Simulation summary

- reaction Ni(iPr-amd)2* → Ni(CH3CH(CH3)NC(CH2)NCH(CH3)CH3)(iPr-amd)* + H* on Ni/Si-terminated NiSi(111) precovered with 2.6 Si per nm², 1.54 nm² cell, iPr-amd: N,N'-diisopropylacetamidinate: r2SCAN+rVV10//rev-vdW-DF2 (remark: the same calculation in rev-vdW-DF2 missed its lab check on clean surfaces' barriers; the clean surface was searched harder than the layer; it binds differently on the clean surface) transition-state destabilisation relative to the clean surface, both energies referenced to the gas (positive = less stable) 1.63 eV
- H2S on H-covered Ru(0001) (θ_H = 1 ML, fcc hollows), intact molecule, surface coverage 0.99 nm^-2: vdW-DF2 (remark: not checked against measurements) energy of adsorption, negative when adsorption is favorable -0.17 eV
- amorphous InGaZnO4 (cooled at 3 K/ps), Ga atom (neighbours O at 1.84, 1.84, 1.86 and 1.90 Å; nearest metal Zn at 3.08 Å; 3.13 Å from the defect) at an O vacancy (charge +2; the missing O was bonded to 1 Ga and 2 Zn; nearest metals Ga at 2.0 Å, Zn at 2.1 Å, Zn at 2.7 Å, Ga at 3.1 Å and Ga at 3.1 Å): r2SCAN (remark: not checked against measurements; a learned potential made the glass; the structure isn't a minimum in HSE06; includes a lasting rearrangement of the glass; without the cell's charged background, about 0.2 eV higher per unit of positive charge; with the core hole its sign may differ) Ga 1s binding energy shift in the initial-state approximation, relative to the Ga mean in the pristine film -0.42 eV, initial-state contribution to the Ga 1s binding energy shift, referenced to the same atom with no defect present -0.47 eV
- wurtzite AlN, Ge diffusing interstitially, path: the lowest for long-range travel within one plane, charge 0: HSE06 (remark: a rival form or path lies close; not checked against measurements) lowest eigenvalue of the saddle-point elastic dipole tensor relative to the orientation-averaged ground state (positive for lattice expansion) -15.6 eV, intermediate principal component of the activation elastic dipole, saddle point minus orientation-averaged ground state (positive if it expands the crystal) -1.3 eV, maximum eigenvalue of the elastic dipole difference P_saddle − ⟨P_gs⟩, with ⟨ ⟩ the average over orientations (positive = expansive) 15.5 eV
- gaseous YBr3⁻, doublet, anion of: yttrium tribromide: ωB97X-D3(BJ) Y–Br distance (center to ligand) 2.655 angstrom, bromine–yttrium–bromine angle 117 degrees
- scandium-doped wurtzite AlN (16.7% of cation sites), (0001) film, in-plane biaxial strain -2%, a single quasi-random Al40Sc8N48 configuration: r2SCAN+rVV10 average Bader charge of Al 2.50 e, average Bader charge of Sc 1.87 e, average Bader charge of N -2.40 e
- Si(111):Cl, one Cl on each top Si atom, after substituting F for 2.6 Cl per nm², periodic surface cell, 1.15 nm² in area: HSE06//r2SCAN+rVV10 (remark: r2SCAN+rVV10 missed its lab check on level shifts) E_VBM − E_vac for the upper half of the slab -6.48 eV, vacuum-referenced CBM projected on the upper half of the slab -4.86 eV
- boron-doped wurtzite GaN (8.33% of cation sites), (0001) film, +2% biaxial strain, one Ga44B4N48 SQS, lowest-barrier unconstrained switching path found, 48 f.u.: LDA (remark: not checked against measurements) ferroelectric switching barrier 107.1 meV per formula unit
- amorphous Ga2O3, O atom (bonded to 3 Ga; 2.43 Å from the defect) at interstitial H (charge -1; as H on metal; nearest metals Ga at 1.5 Å, Ga at 1.9 Å, Ga at 2.9 Å, Ga at 3.2 Å and Ga at 3.3 Å): LAK on r2SCAN geometries (remark: such values missed their lab check; a learned potential made the glass; usually not the lowest form at this charge) ¹⁷O C_Q 3.52 MHz
- the gas-phase protolysis MoH2Cp2 + N2H4 → MoH2(NH2NH)Cp + CpH: PW6B95-D3(BJ)//ωB97X-D3(BJ) (remark: the same calculation in ωB97M-V missed its lab check on activation energies) enthalpy of activation at 298 K (singlet pathway, from separated reactants) 161.3 kJ mol⁻¹
- H-passivated Ge(100)-2×1 with each dimer atom bonded to one H, reaction Ge-H* + SiH2Cl2 → Ge-SiH2Cl* + HCl, 1.28 nm² of surface per supercell: r2SCAN+rVV10 Si–Ge bond length of the newly formed bond in the product 2.37 angstrom
- elementary step CH2C(CH2)NCCH2* → CH2C(CH2)N* + CH2C* on θ-CuAl2(001) with Al termination: rev-vdW-DF2 (remark: not checked against measurements; the surface itself rearranges) ΔE_r (each adsorbed species calculated separately) -0.61 eV
- amorphous In-Ga oxide (In:Ga = 2:1), Ga atom (bonded to 5 O; 3.83 Å from the defect) at an O vacancy holding two H (charge +2; as one H on metal and a hydroxyl; the missing O was bonded to 4 In; nearest metals In at 2.1 Å, In at 2.2 Å, In at 2.3 Å, In at 2.6 Å and In at 3.6 Å): LAK on r2SCAN geometries (remark: such values missed their lab check; a learned potential made the glass; the sign means little, as η is near 1) quadrupole interaction constant C_Q of the ⁷¹Ga nucleus 6.4 MHz
- orthorhombic PtSi in Pnma: rev-vdW-DF2 closest Pt–Pt separation 2.908 angstrom, shortest Pt-Si interatomic distance 2.431 angstrom, closest Si–Si separation 2.897 angstrom
- a-HfO2 (6.7 OH/nm²), reaction [C5H7O2]* + HfCp(NMe2)3 → NMe2* + [C5H7O2]Hf(C5H5)(NMe2)2* (HfCp(NMe2)3 = (cyclopentadienyl)tris(dimethylamido)hafnium) at a full inhibitor layer of acetylacetone (enol) (bound by Hacac + OH* → C5H7O2* + H2O; 3.3 per nm²), less one molecule per cell,, 1.19 nm² of surface per supercell: r2SCAN+rVV10 (remark: not checked against measurements; a higher saddle may lie on the way; from a constrained structure, not a true saddle; one patch of a glass that a learned potential made) energy of the transition state with respect to the separated reactants 1.85 eV, activation barrier from the adsorbed state 2.59 eV
- gaseous Hf(EtCp), name: (ethylcyclopentadienyl)hafnium: ωB97M-V without VV10//ωB97X-D3(BJ) electric dipole moment 1.64 D